a single Pd atom adsorbed at an A-type, square-microfaceted step of Ru(0001) was studied in transition-state theory on RPBE with PBEsol's prefactor (remark: the same calculation in r2SCAN+rVV10 missed its lab check on barriers; only a scale, as the barrier is under 3 kT), where its on-terrace surface-diffusion hopping rate per path at 400 °C equals 1.4e+11 s⁻¹.